Calculations on BaCaIrAgN [Imma] with GGA-PBEsol yield a lowest zone-center optical phonon frequency (negative if imaginary) of 12.07 cm⁻¹.
With HSE, we obtain for Co$_2$AlSi [Fm$\bar{3}$m] (+1.6% equibiaxial strain in (110)) a lowest zone-center optical phonon frequency (negative if imaginary) of 237.8 cm⁻¹.
Calculations on CdZn$_2$HgSeTe$_3$ [Cm] (+2% equibiaxial strain in (001)) with LDA yield a lowest zone-center optical phonon frequency (negative if imaginary) of 29.84 cm⁻¹.
With HSE, we obtain for La2RhCuC [P4/mmm] a lowest zone-center optical phonon frequency (negative if imaginary) of 25.71 cm⁻¹.
Calculations on Nb$_2$Mn$_3$Ge [R$\bar{3}$m] with GGA-PBEsol yield a lowest zone-center optical phonon frequency (negative if imaginary) of 130.7 cm⁻¹.
Calculations on ZrMnPt [P4/nmm] with HSE (remark: not the ground state) yield a lowest zone-center optical phonon frequency (negative if imaginary) of 71.15 cm⁻¹.
Calculations on BaPdZn$_2$Al [Imm2] (pressurized to 2 GPa) with r²SCAN yield a lowest zone-center optical phonon frequency (negative if imaginary) of 43.67 cm⁻¹.
Calculations on CaCo2Ge2 [I4/mmm] with rev-vdW-DF2 yield a lowest zone-center optical phonon frequency (negative if imaginary) of 173.1 cm⁻¹.